Simulation summary

In on P's site near the interface of Al2O3 on In-terminated InP(001), 7.8 Å into the InP from interface 2, the lower cation-terminated (001) face of InP against Al2O3, at a site bonded to 4 In
functional: TASK
remark: one site in one model; the same calculation in HSE06 missed its lab check
transition level above valence band of InP (+2/+1): 0.15 eV
transition level above valence band of InP (+1/0): 0.48 eV
transition level above valence band of InP (0/-1): 0.91 eV
transition level above valence band of InP (-1/-2): 1.32 eV